compound & symmetry & system & functional & result \\
\hline
SrNiIn4 & Cmcm, no. 63 & - & r²SCAN & E_f -0.40 eV atom⁻¹ \\
Ca47MnSn16O16 & I4/mmm, no. 139 & - & r²SCAN & bulk modulus B 61 GPa \\
cubic pyrochlore Ca2Ta2O7 & - & point defect Ag_i & r²SCAN, against HSE06's band edges & donor level below the CBM 0.36 eV; depth of the defect's deepest level from the nearer band edge 0.36 eV \\
ordered InSb0.25As0.75 & P-43m, no. 215 & - & r²SCAN+rVV10 & mass density 5.63 g/cm³; energy above the convex hull of competing phases 18 meV atom⁻¹; cohesive energy (E_coh) 3.12 eV atom⁻¹; electronic density of states at the Fermi level N(EF) 0.00 per eV per atom \\
Y4PbS2 & Cmcm, no. 63 & - & r²SCAN & bulk modulus B 77 GPa \\
Ba3Cu11 & Immm, no. 71 & - & r²SCAN+rVV10, for its lowest face & E_surf 0.95 J m-2; work function 2.98 eV \\
ScHfAlSi2 & Imm2 & (031) surface & r²SCAN & γ_surf 1.64 J m-2 \\
BaSbSe2F & P-1 & - & the study of doping limits (r²SCAN+rVV10, against HSE06's band edges) & p-type doping limit above the VBM 0.16 eV \\
LuZr5Ge4 & P4/m & (001) surface & the study of adsorption in HSE06 (starting from r²SCAN's structures) & adsorption energy E_ads of CO calculated with the HSE06 hybrid functional -4.455 eV \\
Au2CdSn & P21/m & - & r²SCAN & net spin moment 0.00 Bohr magnetons per atom \\
9R perovskite BaSiO3 & - & point defect Zn_Si & r²SCAN, against HSE06's band edges & depth of the defect's deepest level from the nearer band edge 1.36 eV \\
antiferrodistortive SrTiO3 & - & neutral point defect V_O, O-rich regime & r²SCAN & E_f 5.05 eV \\
Tl3NbSe4 & I-43m & - & r²SCAN & computed E_gap 2.31 eV \\
GaPSe2S2 & P222, no. 16 & - & HSE06 & computed direct gap Eg^dir 2.82 eV; computed Eg^SOC 2.57 eV \\
Hg2SnSiP4 & I-4, no. 82 & - & HSE06 & computed direct gap Eg^dir 1.25 eV \\
TiMnGe & P-62m & (0001) surface & r²SCAN & γ_surf 1.95 J m-2 \\